We ran PET-OMAD-S (machine-learned potential) on Hf3TiS8 in R-3m and found that its Debye temperature from elastic constants is 274.9 K.
When ClLiO2 in Cmcm is calculated with PBEsol, the Debye temperature from elastic constants is 338.6 K.
When AlO6ScW in P-31c is calculated with PBEsol, the Debye temperature from elastic constants is 628.4 K.
When WFe2ScN in P4/mmm is calculated with PET-OMat-S (machine-learned potential), the Debye temperature from elastic constants is 387.1 K.